DFT results

| compound | space group | theory | remark | ε(0) |
|---|---|---|---|---|
| trigonal BeHSbSr | P3m1 | SOGGA11 | - | 13.8 |
| KRhS2 | P-3m1 | GGA-PBEsol | doubtful | 11.8 |